Computed values

Q: What does r2SCAN meta-GGA give for Ti6BP2 in P-62m, no. 189?
A: The volume-normalized absorption cross section of a small nanosphere in water (400–700 nm) is 14 μm²/μm³ and the volume-normalized absorption cross section of a small nanosphere in water (700–1350 nm) is 3.7 μm²/μm³.